{"compound": "Fe2O3", "space_group": "P3121", "expt.": "Fe2O3 (hematite, R-3c): formation enthalpy = -824.4 kJ/mol (298 K)", "method": "PBE", "enthalpy of formation [eV/atom]": -1.25}
{"compound": "Fe3P2O8Cl3", "space_group": "P-1", "method": "r2SCAN+U", "average volume per atom [A^3/atom]": 21.5}
{"compound": "AuCsAs", "space_group": "Cmce", "method": "r2SCAN", "average volume per atom [A^3/atom]": 37.3}
{"compound": "CrRb3O4", "space_group": "P21", "system": "element: Cr", "method": "PBEsol+U+V (U and V by linear response)", "highest PBEsol+U+V on-site magnetic moment [μB]": 0.77}